crystal & case & functional & remark & (+1/0) charge transition level above the VBM of monoclinic ZrO$_2$ [eV] & (+1/0) charge transition level below the CBM of monoclinic ZrO$_2$ [eV] & (+1/0) charge transition level above the VBM of amorphous SiO$_2$ [eV] & E$_c$ − E(+1/0), amorphous SiO$_2$ [eV] \\
\hline
O vacancy near the interface of monoclinic ZrO$_2$ with its (001) face on amorphous SiO$_2$ & 1.8 Å into the monoclinic ZrO2 from interface 2, at a site bonded to 3 Zr & HSE06 & one site in one model; this method missed its lab check & 4.18 & 1.03 & 4.80 & 2.67 \\